Within DFT-r2SCAN, the (11-20) surface plane of gallium aluminum antimonide GaAlSb2 (No. 156) (6.6 Å film) is found to have an ionization energy of 5.21 eV.

A two-dimensional crystal of Hf3S4Se2 (No. 8) (1 layer) was studied in PBE+D3(BJ), where its ionization energy equals 5.88 eV.

Within rev-vdW-DF2, the (100) surface of CuNbO3 (C2/m) (10.2 Å film) is found to have an ionization energy of 5.77 eV.

Within PBE+D3(BJ), the (100) surface plane of copper aluminum hydride CuAlH4 (No. 65) (5.9 Å film) is found to have an ionization energy of 4.72 eV.

the cristobalite-type GeO2 (001) surface (No. 92) (9.0 Å film) was studied in DFT-r2SCAN, where its ionization energy equals 8.34 eV.

Within DFT-HSE06, a sheet of Mo3WS4Se4 (R3m) (2 layers) (remark: doubtful) is found to have an ionization energy of 4.86 eV.

Within r2SCAN+D4, the alpha-cristobalite SiO2 (001) surface (No. 92) (12.4 Å film) is found to have an ionization energy of 8.47 eV. As measured, SiO2 (amorphous) has an ionisation energy of 9.4 eV.

Within DFT-r2SCAN, a sheet of AlGaTeSe (remark: doubtful) is found to have an ionization energy of 5.56 eV.

Within PW91, the clinoenstatite-type MgGeO3 (001) surface (10.2 Å film) is found to have an ionization energy of 6.17 eV.

Within PBE+D3(BJ), the (11-20) surface of Zn2SSe (P3m1) (5.9 Å film) is found to have an ionization energy of 6.14 eV.

Within DFT-PBEsol, neutral selenium on the sulfur site in a sheet of MoSSe (36-atom cell) (remark: doubtful) is found to have an ionization energy of 5.34 eV.

The (001) surface plane of cadmium antimonide CdSb (No. 61) (8.7 Å film) was studied in DFT-r2SCAN, where its ionization energy equals 4.67 eV.

Within DFT-HSE06, a two-dimensional crystal of BiPTa2O4S4 (No. 8) (2 layers) (remark: doubtful) is found to have an ionization energy of 6.49 eV.

Within HSE06@PBE, the (100) surface plane of magnesium oxide MgO (No. 136) (13.9 Å film) is found to have an ionization energy of 6.83 eV. Measurements on MgO (rock-salt, Fm-3m) find an ionisation energy of 6.7 eV ((100) face).

The (001) surface of YNbO4 (P2/c) (5.3 Å film) was studied in DFT-PBEsol, where its ionization energy equals 7.27 eV.

the beta-Si3N4 (0001) surface (No. 176) (7.3 Å film) was studied in DFT-r2SCAN, where its ionization energy equals 6.02 eV.

Within HSE06@PBE, the Na2PS3 (110) surface (No. 12) (16.7 Å film) is found to have an ionization energy of 5.71 eV.

The (110) surface plane of gallium antimonide GaSb (13.2 Å film) was studied in DFT-PBE, where its ionization energy equals 4.48 eV. Experiment gives it an ionisation energy of 4.76 eV (single crystal, (110) face, photoelectric threshold).

A two-dimensional crystal of BiSnSbTe4 (No. 160) (1 layer) was studied in rVV10, where its ionization energy equals 5.17 eV.

The (110) surface plane of yttrium iridium carbide YIrC2 (No. 38) (8.5 Å film) was studied in DFT-PBE, where its ionization energy equals 3.64 eV.

The (100) surface of MgCoO2 (Pmn21) (8.2 Å film) was studied in DFT-r2SCAN (remark: not the ground state), where its ionization energy equals 3.98 eV.

the rock salt NaI (110) surface (9.1 Å film) was studied in vdW-DF-cx, where its ionization energy equals 5.76 eV. Experiment gives NaI (Fm-3m) an ionisation energy of 7.3 eV (photoemission threshold).

Within r2SCAN+D3(BJ), a two-dimensional crystal of Ga2SeS (No. 160) (2 layers) (remark: doubtful) is found to have an ionization energy of 6.16 eV.

Within DFT (LDA), the (11-20) surface of TiSiC2 (P3m1) (9.7 Å film) is found to have an ionization energy of 4.55 eV.